Computed values

Crystal; Symmetry; System; Theory; Remark; Result
MgCu2SnSSe3; Cm, monoclinic; -; DFT (r2SCAN); without LO-TO splitting; top optical phonon 333 cm⁻¹
MgSc2SiO6; R3, rhombohedral; -; DFT (r2SCAN); -; volume 10.0 Å³ per atom
CdAlB4; Immm, orthorhombic; -; DFT (r2SCAN); -; "density 5.140 g/cm³; mean distance to the nearest neighbour 2.023 Å; lattice constant a 3.095 Å; lattice constant b 5.387 Å; lattice constant c 7.079 Å; mean distance from the Cd site to its 12 nearest neighbours 2.527 Å"
YGa2AlAs4; I-42m, tetragonal; -; r2SCAN+SOC; -; energy of formation -0.59 eV per atom
FrCdICl2; P4/mmm, tetragonal; -; LAK; -; mean electron mass 0.23 electron masses
CuAgB2O4; C2, monoclinic; -; rVV10; -; energy of formation -1.56 eV per atom
Ag5Pt; Cmmm, orthorhombic; on the lattice of Rh5Pt; r2SCAN+rVV10; -; density of states within about 0.2 eV of the Fermi level 0.221 states/eV per atom
Sn2Pb3GeTe6; P1, triclinic; -; DFT (r2SCAN); doubtful; hole mass (harmonic mean over directions) 0.209 m_e
NaLiSeO4; I-4, tetragonal; -; hybrid DFT (HSE06); -; energy of formation -1.45 eV per atom
Ca3Ga2O6; I4/mmm, tetragonal; at 6 GPa; DFT (LDA); -; theoretical smallest direct gap 2.779 eV
Cs2AcLaSe4; P2/m, monoclinic; -; PET-MAD-S 1.6 (machine-learned potential); -; elastic Debye temperature 192.4 K
orthorhombic NiGe; Pnma; +1.5% uniaxial strain along [010]; DFT (r2SCAN); -; "longest distance from Ni to its first shell of neighbours 2.847 Å; mean transverse strain -0.581 %"
Ba2Sc2O5; P4/mmm, tetragonal; at 3 GPa; hybrid DFT (HSE06); -; volume 15.2 Å³ per atom
Sr2TeS; P4/mmm, tetragonal; -; DFT (r2SCAN); -; "highest zone-centre vibration of the computed cell 169.7 cm⁻¹; energy of mixing from SrS and SrTe in the Fm-3m structure 105.2 meV/atom"
Ca2PdH4; I4/mmm, tetragonal; -; DFT (LDA); -; volume 11.4 Å³ per atom
CuSn; P6/mmm; -; hybrid DFT (HSE06); -; theoretical band gap 0.00 eV